Simulation summary

Ag3LiO2 (Ibam), element: Ag by r2SCAN -> lowest r2SCAN phonon frequency among zone-center optical and cell-doubling modes 36 1/cm
InYS3 (Pnma), element: In by r2SCAN -> lowest r2SCAN phonon frequency among zone-center optical and cell-doubling modes -42 1/cm